First-principles data

Compound  Symmetry  Case  Functional  Electronic DOS in a window of about ±0.2 eV centered on the Fermi energy [states/eV per atom]
GeSi7C2  R3m  at 4 GPa  r2SCAN+SOC  0.079
orthorhombic SnGe4Pb  Imm2  at a pressure of 3 GPa  HISS  0.024
GaGe2Sb  I-42d  -  r2SCAN+D3(BJ)-ATM+SOC  0.013
tetragonal Mg4RhAg  P4/mmm  -  LDA  0.277